Computed values

| crystal | system | functional | remark | mean Bader charge of the O bonded to it (before the kick) [e] |
|---|---|---|---|---|
| amorphous InGaZnO4 after 0.9 per nm² O-to-2 F replacements on the bare surface | recoil ejection of InF from the surface, kick along the outward normal to the group InF as a whole with ligands that it shared with its neighbours, which has 3 In-O and 1 F-Ga bonds to the surface and whose In lies 1.10 Å below the highest atom, 1.16 nm² cell at 0 K | DFT (r2SCAN) | a learned potential made the glass | -1.21 |
| amorphous HfO2 with 6.7 OH per nm², then modified (added HF: 1.7 per nm²) | recoil ejection of HfF(OH) from the surface, kick along the outward normal to the group HfF(OH) as a whole, which has 4 Hf-O bonds to the surface and whose Hf lies 2.06 Å below the highest atom, 1.19 nm² cell at 0 K | DFT (r2SCAN) | a learned potential made the glass | -1.33 |